Computed values

Compound; Case; Theory; Remark; Infrared band strength per cell for out-of-plane polarisation [km/mol]
amorphous SiO2 with a surface OH density of 4.1 nm⁻²; "band of the Si-O stretch of OH bonded to Si (mixed with the motion of the slab's own bonds; bend of OH bonded to Si; the higher in wavenumber of 2 such; one mode per cell) at the reacting site after the step O-H* + O-SiH3* → (O)2SiH2* + H2 (earlier: SiH3(NiPr2) binds at O-H and loses NiPr2 as HNiPr2), 1.5 nm² supercell"; r2SCAN+rVV10; "not checked against measurements; one small patch, and a learned potential made the glass; the product may have lower forms"; 0.3
otherwise adsorbate-free Si(001)(2×1); band of the Ge-H stretch of GeH bonded to Ge and two Si (2 modes per cell) at the reacting site before the step H* + H* → H2(g) (at the two atoms of one dimer (Ge-H and Ge-H)), 2.4 nm² supercell; rev-vdW-DF2; not checked against measurements; 40